VCl4 adsorbed on α-cristobalite SiO2(101) with 4.9 single silanols per nm² (coverage 0.61 per nm², intact) was studied in r²SCAN+rVV10, where its shortest adsorbate–surface V–O distance equals 2.18 angstrom, its shortest O-H···Cl hydrogen bond length, from surface H to acceptor Cl equals 2.38 angstrom and its largest Δr(V–Cl) upon adsorption equals 0.065 angstrom.